Simulation summary

Formula & Symmetry & Theory & Width of the energy range where the principal components of Re ε differ in sign [eV] & Interband ε2 averaged over 800–2500 nm \\
\hline
scandium zirconium niobium oxide Sc2ZrNbO & P4/mmm, no. 123 & r²SCAN & 0.00 & 37 \\
Ag-Zn-Al compound Ag3Zn2Al & Cmmm, no. 65 & r²SCAN & 0.00 & 15 \\
S4SbSc6 & Cmcm, no. 63 & r²SCAN & 0.00 & 38 \\
P3S2SeY6 & C2/m, no. 12 & r²SCAN & 0.00 & 3.1 \\
Mg-Ir-Pd-Zn compound MgIrPdZn & Pmmm, no. 47 & r²SCAN & 0.00 & 20 \\
Mg5Ni3 & C2/c & r²SCAN & 0.00 & 46 \\
Ca4MgGa2 & R-3m & r²SCAN & 0.00 & 27 \\
AsNi2Te & P-6m2, no. 187 & r²SCAN & 0.00 & 49 \\
CaCu3S3 & R-3 & r²SCAN & 0.41 & 4.3 \\
Ho-Au-Bi compound Ho5Au2Bi & I4/mcm, no. 140 & r²SCAN & 0.00 & 34 \\
Y3Pd4 & R-3 & r²SCAN & 0.00 & 42 \\
lanthanum gold nitride La3AuN & Cmcm, no. 63 & r²SCAN+rVV10 & 0.00 & 31 \\